Task: estimate the r²SCAN+U result for Ni<sub>3</sub>O<sub>5</sub>Si in R-3m.
Answer: net magnetic moment μ 0.0 Bohr magnetons per atom

Task: estimate the r²SCAN result for C<sub>3</sub>Sr<sub>4</sub> in P4/mmm (remark: the magnetic order is undecided).
Answer: maximum local moment m<sub>max</sub> 0.20 Bohr magnetons, volume magnetization μ<sub>0M</sub> 0.07 T and Fermi-level spin polarization magnitude 36 %

Task: estimate the r²SCAN result for Ca2TaN3 in Cmc21 (no spin).
Answer: volume per atom 16 Å^3/atom

Q: What does r²SCAN give for Bi<sub>2</sub>O<sub>11</sub>Ra<sub>6</sub> in I-4?
A: The volume per atom is 20 Å^3/atom.

Task: estimate the r²SCAN+rVV10 result for GeS<sub>6</sub>W<sub>2</sub> in C2.
Answer: volume per atom 20 Å^3/atom

Task: estimate the HSE06 result for ordered CdTe<sub>0.5</sub>Se<sub>0.5</sub> in R3m.
Answer: calculated energy gap 1.1 eV

Task: estimate the r²SCAN+U+rVV10 result for Fe<sub>3</sub>(PO<sub>4</sub>)(OH)<sub>6</sub>·3H<sub>2</sub>O in C2/m.
Answer: calculated smallest valence-to-conduction band separation at the same k-point 2.29 eV

Q: What does r²SCAN+rVV10 give for Br<sub>7</sub>GePtSm in C2/m?
A: The ΔE<sub>f</sub> is -1.2 eV per atom.

Q: What does r²SCAN give for CrMo<sub>3</sub>PtRh<sub>11</sub> in Pmm2?
A: The mass density is 12.35 g/cm^3, the energy relative to the most stable decomposition products is 18 meV/atom, the cohesive energy of the solid is 5.61 eV per atom and the Fermi-level density of states is 0.80 per eV per atom.

Task: estimate the r²SCAN+rVV10 result for ordered ZnSe<sub>0.5</sub>S<sub>0.5</sub> in Pca2<sub>1</sub>.
Answer: B<sub>0</sub> 74 GPa

Task: estimate the r²SCAN result for Au2Hf2O5 in P4/mbm.
Answer: net magnetic moment μ 0.0 Bohr magnetons per atom

Q: What does r²SCAN+rVV10 give for InO<sub>2</sub>Rb in I-42d?
A: The shear modulus is 14 GPa and the elastic modulus (E) is 39 GPa.

Task: estimate the r²SCAN result for Hf2Ge in I4/mcm.
Answer: net magnetic moment μ 0.0 Bohr magnetons per atom

Q: What does r²SCAN+U give for LiTi2O4 in Imma?
A: The net magnetic moment μ is 0.0 Bohr magnetons per atom.

Task: estimate the r²SCAN result for O<sub>3</sub>Sr<sub>4</sub> in Pm-3m.
Answer: calculated energy gap 0.0 eV

Task: estimate the r²SCAN result for B<sub>3</sub>Ru in P2<sub>1</sub>/m.
Answer: net magnetic moment μ 0.0 Bohr magnetons per atom

Task: estimate the PBEsol+DMFT at 600 K with a fixed double counting, paramagnetic result for Mo<sub>6</sub>NiS<sub>8</sub> in P-1 (double counting: fixed, bands: pbesol, kelvin: 600).
Answer: energy gap from paramagnetic DMFT 0.0 eV, maximum persistent local magnetic moment along one axis in the paramagnetic state (DMFT) 1.00 Bohr magnetons and maximum root-mean-square z component of the instantaneous local moment in DMFT 1.73 Bohr magnetons

Task: estimate the diffusion Monte Carlo on cohesion (with LDA's fixed nodes) result for Cl<sub>4</sub>Rb<sub>2</sub>S in I4/mmm.
Answer: DMC cohesive energy 2.70 eV per atom

Task: estimate the r²SCAN result for Ba<sub>3</sub>BiO<sub>4</sub>Sn in P4/nmm.
Answer: net magnetic moment μ 0.0 Bohr magnetons per atom

Task: estimate the r²SCAN result for In3Ti2N5 in I4/mmm.
Answer: net magnetic moment μ 0.0 Bohr magnetons per atom

Task: estimate the r²SCAN+rVV10 result for Se<sub>3</sub>Sn in P2<sub>1</sub>/m.
Answer: mass density 5.57 g/cm^3, energy relative to the most stable decomposition products 288 meV/atom, cohesive energy of the solid 2.94 eV per atom and Fermi-level density of states 0.36 per eV per atom

Task: estimate the HSE06 result for Mg<sub>3</sub>MnO<sub>4</sub> in R-3m.
Answer: calculated energy gap 4.3 eV

Task: estimate the r²SCAN+rVV10 result for Hf<sub>3</sub>S<sub>8</sub>Sr<sub>2</sub> in C2/m.
Answer: calculated energy gap 2.0 eV

Q: What does r²SCAN give for Zr2Ir5AlB2 in P4/mbm?
A: The ΔE<sub>f</sub> is -0.9 eV per atom.